Computed values

In on Ge's site next to a vacancy of Ge in diamond-cubic Ge (space group Fd-3m) (at the measured lattice, charge -2, spin 1/2, about C2h symmetry, nucleus: Ge with 4 Ge at 2.45 to 2.48 Å, 4.16 Å from the atom with the most spin, mean of 4 alike) was studied in r2SCAN on HSE06 geometries (remark: probably depends on the cell's size; sensitive to the k-mesh; the isotropic part lacks core polarization), where its ⁷³Ge isotropic HF parameter a equals -2.45 MHz and its b(⁷³Ge) (hyperfine tensor with A∥ = a + 2b) equals -0.75 MHz. The Mg–Zn complex (Mg_Al–Zn_Al) in alpha-alumina (space group R3̄c, rhombohedral) (charge 0, spin 1, about C1 symmetry, nucleus: Mg with 6 O at 1.93 to 2.07 Å, part of the defect, 1.99 Å from the atom with the most spin) was studied in hybrid DFT (HSE06) (remark: the isotropic part lacks core polarization), where its ²⁵Mg principal hyperfine coupling constant of smallest magnitude equals 1.55 MHz, its principal value of A(²⁵Mg) with the second-largest magnitude equals 1.74 MHz and its largest-magnitude principal value of the ²⁵Mg hyperfine tensor equals 2.03 MHz. Within DD-PBE0 on HSE06 geometries, the Al–Y complex (Al_Si–Y_Hf) in zircon-type hafnium silicate (charge -1, spin 1/2, about Cs symmetry, nucleus: Hf with 8 O at 2.09 to 2.26 Å, 2.26 Å from the atom with the most spin) is found to have a ∫(ρ↑ − ρ↓) dV over the atom's Voronoi cell of -0.011 electrons. Within DFT (PBEsol), the band of the symmetric Ga-C stretch of CH3 bonded to Ga (one mode per cell) at the reacting site after the step Ga(CH3)3(g) → Ga(CH3)2* + CH3* (at two bonded surface atoms (bare Si and bare Si)) on otherwise H-covered Si(110) (1.3 nm² cell) (remark: the product may have lower forms) is found to have an average length of the bonds undergoing the stretching vibration of 1.963 Å. hydrolytic cleavage of the Si-O linkage of Si(CF₃)(OH)₂-OSiH₃ by H₃O⁺(aq) (cluster model, low-k film or silane monolayer) (3 further explicit waters, etchant at 1 mol/L, associative path) was studied in PBE0-D3(BJ)/SMD//B3LYP-D4 (remark: this method missed its lab check; probably too high, as the hydronium must stay beside the bond), where its effective activation Gibbs energy at 25 °C (maximum rise above the lowest preceding minimum, reactants included) equals 85.8 kJ/mol and its log10 k (Eyring, per bond, k in s⁻¹, 25 °C, 1 M etchant) equals -2.2. Within TASK on r2SCAN geometries, wurtzite-phase CdSe (P6_3mc) with an I concentration of 2.4×10²⁰ cm⁻³ (1.39% of the Se sites) (periodic array of neutral dopants, at the undoped r2SCAN+rVV10 lattice, no spin-orbit coupling) (remark: not checked against measurements) is found to have an EF − EC of 0.680 eV. Within hybrid DFT (HSE06), Ag on Si's site in 4H-SiC (space group P63mc) (4H polytype, charge +1, spin 1, on the hexagonal site of Si, about C1 symmetry, nucleus: Si with 4 C at 1.85 to 1.88 Å, 1.85 Å from the atom with the most spin) (remark: the isotropic part lacks core polarization) is found to have a weakest principal silicon-29 hyperfine coupling of 10.3 MHz, a ²⁹Si A-tensor principal component of second-largest magnitude of 10.6 MHz and a ²⁹Si HF tensor principal value Aii (largest in magnitude) of 11.0 MHz. single Zn atom on free-standing monolayer 1H-MoTe₂ with a single Mo vacancy was studied in RPBE on r2SCAN+rVV10 geometries (remark: not checked against measurements; a trap on the path costs more to leave), where its penetration barrier through the sheet from the landing site equals 0.05 eV. Within DFT (r2SCAN), Rh-site Co at the coincidence interface of RhAl(110) on O-terminated α-quartz SiO₂(0001) (one solute atom per 1.25 nm², matched at 10:6 surface cells, rotated by 0°, SiO2 strained by 0.9% and -1.1%) (remark: not checked against measurements; an idealized interface, with no sites tried inside the SiO2; the partner has distorted; the conductor would break within itself first; the fracture surfaces are metastable; the bare oxygen-rich face may have a lower form) is found to have a free surface segregation energy, bulk RhAl substitutional site → RhAl fracture surface (negative when surface-bound) of -1.21 eV. The band of the bend of OH bonded to Si (mixed with the Si-O stretch of OH bonded to Si; the higher in wavenumber of 2 such; one mode per cell) at the reacting site before the step O-HfCl3* + NH3 → O-HfCl2(NH2)* + HCl (earlier: HfCl4 binds at O-H and loses Cl as HCl) on hydroxylated α-cristobalite SiO₂(101) (single silanols, 4.9 OH/nm²) (1.6 nm² cell) was studied in rev-vdW-DF2 (remark: not checked against measurements), where its IIR per cell (E ⊥ surface) equals 63 km/mol. Within DD-RSH-CAM, an interstitial P atom (Pᵢ) in cubic Al₈SbAs₇ (space group F4̄3m, cubic) (an ordered alloy) (remark: a lower state may be missing; a charge may not be stable; this method missed its lab check) is found to have a (0/+) thermodynamic transition level above the valence band edge of 0.90 eV, a (0/+) thermodynamic transition level below the conduction band edge of 0.89 eV, a (-/0) thermodynamic transition level above the valence band edge of 0.94 eV and a (-/0) thermodynamic transition level below the conduction band edge of 0.84 eV. Within hybrid DFT (HSE06), N at the S position (N_S) in cubic zinc sulfide (net spin 1 μB at charge 0 and 0 μB at charge -1) (remark: one vibration describes it poorly; such barriers missed their lab check, and real ones can be far lower) is found to have a classical electron trapping barrier from configuration-coordinate potential energy curves, defect charge 0 before capture of 0.56 eV. Within DFT (PBEsol), the band of the antisymmetric C-H stretch of CH2 bonded to two C (one mode per cell) at the reacting site after the step O-H* + Ru(EtCp)(dmpd) → O-Ru(EtCp)* + Hdmpd (dmpd = 2,4-dimethylpentadienyl) on hydroxylated (1̄11) face of monoclinic-phase HfO₂ with singly coordinated OH at 2.3 nm⁻² and bridging OH at 2.3 nm⁻² (1.3 nm² cell) (remark: not checked against measurements; the product may have lower forms) is found to have an IIR per cell (E ⊥ surface) of 0.2 km/mol. Within r2SCAN+rVV10, the short-circuited TiN(111)/wz-Al₀.₆₇Sc₀.₃₃N(0001)/TiN(111) heterostructure with each electrode terminated by its Ti plane (8 cation planes thick, ordered alloy with zigzag chains of the rarer cation, rock-salt TiN strained to fit the film, abrupt single-domain model, with Ru in place of the metal of the electrode's first plane at its top interface, polarized away from the top interface, at the interface that the polarization points away from) (remark: not checked against measurements; the electrode is strained by up to 5.6%; an electrode reconstructed) is found to have a number of contacts per unit area between film Al and electrode Ru atoms of 21.7 per nm², a d_min(Al_film–Ru_electrode) of 3.06 Å and an average Al(film)–Ru(electrode) contact distance of 3.08 Å. Bi diffusing by the vacancy mechanism in tetragonal iridium oxide (space group P4₂/mnm, tetragonal) (on Ir's site, paired with a vacancy of Ir, rich limits set by the pure elements or spontaneous vacancies, ignoring other compounds) was studied in optB86b-vdW on r2SCAN geometries (remark: the same calculation in r2SCAN missed its lab check; diffusion in real samples may be far faster), where its activation energy of diffusion with equilibrium vacancies, Ir-rich equals 7.16 eV and its activation energy of diffusion with equilibrium vacancies, O-rich equals 4.32 eV. SiHCl2 adsorbed on Si-terminated Mo3Si(110) precovered with 3.0 CO per nm² (1.35 nm² cell) was studied in optB88-vdW//rev-vdW-DF2 (remark: the same calculation in rev-vdW-DF2 missed its lab check on clean surfaces), where its formation energy E_f with respect to gaseous HCl, SiH₄ and H₂ equals -2.81 eV and its adsorption energy difference from the bare surface (positive if weaker) equals 0.03 eV. Within harmonic transition-state theory on RPBE//rev-vdW-DF2, the reaction SiH3N(CH3)2* → N(CH3)2* + SiH3* on Si-terminated tetragonal MoSi2(112) precovered with 14.5 F per nm² (1.24 nm² cell) (remark: the surface itself rearranges; the layer has a lower arrangement that the search missed; the barrier may be too high, as the path starts above the reactants' lowest state; the layer rearranges into a higher form than its reference, and a lower one may exist; may include a further rebuilding of the surface; may be too fast, as any rise to the separated fragments isn't counted; the reactant is unbound in this method, so this means little) is found to have a decadic logarithm of the forward rate coefficient in s⁻¹ at 200 °C of -29.5, a decadic logarithm of the forward rate coefficient in s⁻¹ at 300 °C of -22.3 and a decadic logarithm of the forward rate coefficient in s⁻¹ at 400 °C of -17.3. Within rev-vdW-DF2, SiHI2 adsorbed on Co/Si-terminated CoSi(100) precovered with 8.5 Cl per nm² (1.17 nm² cell) (remark: this method missed its lab check on clean surfaces; the surface itself rearranges; the layer rearranges into a higher form than its reference, and a lower one may exist) is found to have a formation energy E_f with respect to gaseous HI, SiH₄ and H₂ of -0.47 eV and an adsorption energy difference from the bare surface (positive if weaker) of 3.38 eV. Si3Ge (P-4m2) with Sb on 1.56% of the Ge sites (1.9×10²⁰ cm⁻³) (ordered alloy, periodic array of neutral dopants, at the undoped r2SCAN lattice, no spin-orbit coupling) was studied in DFT (r2SCAN) (remark: the same calculation in HSE06 missed its lab check), where its calculated bandgap shift upon doping, measured between the host-like band edges equals -0.028 eV. the decomposition of SiH₂Cl₂* to SiHCl₂* + H* over silicon-terminated TaSi₂(101̄2) with preadsorbed fluorine (15.7 atoms/nm²) (1.53 nm² cell) was studied in rev-vdW-DF2 (remark: this method missed its lab check on clean surfaces' barriers; the layer has a lower arrangement that the search missed; the surface itself rearranges; counts from the reactant's rearranged layer; the search may have missed a lower arrangement of the layer; may include a further rebuilding of the surface), where its ETS relative to the gas-phase reactant equals 1.41 eV. The Zr–vacancy complex (Zr_Al–V_Al) in aluminum nitride (charge +1, spin 3/2, about Cs symmetry, nucleus: Al with 4 N at 1.88 to 1.89 Å, 1.89 Å from the atom with the most spin, mean of 2 alike) was studied in DD-PBE0 on HSE06 geometries (remark: the ground state is unsure), where its quadrupole coupling constant CQ(²⁷Al) equals 4.10 MHz and its ∫(ρ↑ − ρ↓) dV over the atom's Voronoi cell equals 0.004 electrons. Ag on Ta's site next to a vacancy of Ta in Ta (space group Im-3m) (in the lowest form on its migration path) was studied in RPBE (remark: the same calculation in PBEsol missed its lab check), where its minimum principal component of the elastic dipole tensor (positive = expansive) equals -10.6 eV, its intermediate eigenvalue of the elastic dipole tensor (positive for lattice expansion) equals -10.6 eV and its highest principal component of the elastic dipole tensor, P_max (positive for expansion of the host) equals -9.6 eV. Within HSE06 ΔSCF on r2SCAN+rVV10 geometries, a Cl atom (bonded to Ti of the surface) of the adsorbed product of the step TiCl4 → TiCl3* + Cl* on bare rutile TiO2(110) (coverage 0.87 per nm²) (remark: not checked against measurements; the product may have lower forms) is found to have a chemical shift ΔEb of the chlorine 2p3/2 binding energy relative to chlorine bonded to titanium in TiCl₄ vapour of -2.04 eV. Within HSE06 on r2SCAN geometries, a Zn atom (bonded to 5 O; 3.44 Å from the defect) at interstitial H (charge +1; as a hydroxyl; nearest metals Zn at 2.5 Å, Zn at 2.6 Å, Zn at 2.6 Å, Zn at 2.7 Å and Zn at 2.9 Å) in non-crystalline In-Zn oxide of metal composition In:Zn = 1:2 (remark: such values missed their lab check; a learned potential made the glass) is found to have a ⁶⁷Zn quadrupole coupling constant (C_Q) of -12.0 MHz. Within r2SCAN+rVV10, a bilayer of SnSSe (S-Sn-Se from the bottom) midway between AbC AbC and AbC BcA stacking (sites lettered from the bottom, anions in capitals) (remark: not checked against measurements) is found to have a relative energy with respect to AbC AbC stacking of 22.03 meV per unit cell, an interlayer spacing d (between the facing atomic planes) of 3.256 Å and an electrostatic potential step Δφ across the slab (vacuum above minus below) of 562.7 mV. one extra Au atom in 7% F fluorosilicate glass (SiOF) (Fermi level at mid-gap) was studied in DFT (r2SCAN) (remark: not checked against measurements; the glass is a bond-switching model), where its thermodynamically stable charge state equals 0.00 e. Within r2SCAN+rVV10, a surface Ru atom (bonded to H and 9 Ru, and to Si of the adsorbate; 1.2 Å below the adsorbate-free surface's top heavy atom) beside intact adsorbed SiH2(NMe2)2 on Ru(0001)-p(2×2)-O (θ = 1/4, hcp sites) (coverage 0.99 per nm²) (remark: at best metastable, as a reacted form is lower; a bond of the surface opens) is found to have an interatomic distance between bonded Ru and H atoms of 1.69 Å, a smallest bond length d(Ru–Ru) of 2.58 Å, a largest bond length d(Ru–Ru) of 2.81 Å and a substrate–adsorbate bond distance d(Ru–Si) of 2.64 Å. An O atom (bonded to 2 In and 1 Ga; 2.33 Å from the defect) at interstitial H (charge +1; as a hydroxyl; nearest metals Zn at 2.6 Å, Ga at 2.8 Å, In at 2.8 Å, In at 2.8 Å and Ga at 2.9 Å) in amorphous oxide with a metal composition of In:Ga:Zn = 2:1:3 was studied in DFT (r2SCAN) (remark: such values missed their lab check; a learned potential made the glass; includes a lasting rearrangement of the glass), where its nuclear quadrupole coupling constant C_Q of ¹⁷O equals 4.54 MHz and its quadrupole asymmetry parameter η equals 0.85. Within transition-state theory on rev-vdW-DF2 with r2SCAN+rVV10's prefactor, a single Nb adatom on bare GaN(10-10) (remark: the same calculation in r2SCAN+rVV10 missed its lab check on barriers; the adatom is metastable, as it's lower once it enters or rearranges the surface; assumes that the spin changes freely along the path) is found to have a rate constant k_hop(25 °C) per path, easiest direction of 3e-14 s⁻¹, a rate constant k_hop(100 °C) per path, easiest direction of 6.5e-09 s⁻¹, a rate constant k_hop(250 °C) per path, easiest direction of 0.0078 s⁻¹ and a rate constant k_hop(400 °C) per path, easiest direction of 18 s⁻¹. GB diffusion of In in the Σ5 (210)[001] symmetric tilt GB of fcc Rh was studied in DFT (PBEsol) (remark: the same calculation in r2SCAN missed its lab check), where its segregation energy relative to the most stable site in bulk Rh (negative = favourable) equals -0.84 eV. Within RPBE on rescaled r2SCAN geometries, a freestanding nanowire (growth direction [010], diameter 1.02 nm) of orthorhombic titanium monosilicide (space group Pnma, orthorhombic) (20 atoms per repeat, as Ti10Si10) (remark: not checked against measurements) is found to have a per-atom excess energy E_exc vs. bulk (0 K) of 0.791 eV/atom and an excess energy per unit nominal surface area at 0 K of 2.14 J/m². An F atom (bonded to C; accepting an H bond from O; one of 3 alike) of intact adsorbed hexafluorobutadiene on (1̄11)-oriented monoclinic ZrO₂ after surface hydroxylation (4.5 × 10¹⁴ OH/cm² in bridging sites) (coverage 0.75 per nm²) was studied in HSE06 ΔSCF on r2SCAN+rVV10 geometries (remark: not checked against measurements; less sure, as electrons probably drifted into a level that the hole pulls down), where its F 1s BE shift from the 3-atom average of F bonded to C in gas-phase C₄F₆ equals -2.63 eV.